First-principles data

monoclinic ordered Sr<sub>0.2</sub>Ca<sub>0.8</sub>O [C2/m, no. 12], S dopant on an O site (next to 4 Ca and 2 Sr), 1 in 15 | HSE06 hybrid DFT | computed widest gap near the Fermi level 4.746 eV | computed gap between filled and empty levels 4.746 eV
tetragonal iron disilicide [P4/mmm, no. 123] | PBEsol+DMFT | largest lasting moment of a d shell in the paramagnet 0.176 μB | largest instantaneous moment of a d shell 1.573 μB